Calculated properties

crystal, space group, case, functional, result
zirconium pentatelluride, "Cmcm, orthorhombic", "Co_Zr center, 1 out of 6", r2SCAN+rVV10, "lattice constant a 3.986 angstrom; b 14.84 angstrom; c-axis lattice parameter 13.62 angstrom; doped-site bond distance d_avg, averaged over the 8 nearest neighbours 2.887 angstrom; change in cell volume per atom -0.846 %"
iron aluminum boride Fe2AlB2, "Cmmm, orthorhombic", "Ni_Fe center, 1 out of 10", DFT-PBEsol, "lattice constant a 2.900 angstrom; b 11.04 angstrom; c-axis lattice parameter 2.780 angstrom; doped-site bond distance d_avg, averaged over the 6 nearest neighbours 2.127 angstrom; change in cell volume per atom 0.224 %"
Au2Ga2Sn, P63/mmc, -, DFT-r2SCAN, lattice constant a 4.282 angstrom; c-axis lattice parameter 12.83 angstrom
potassium sodium yttrium chloride KNa2YCl6, "R3, rhombohedral", -, DFT-r2SCAN, lattice constant a 7.107 angstrom; c-axis lattice parameter 19.33 angstrom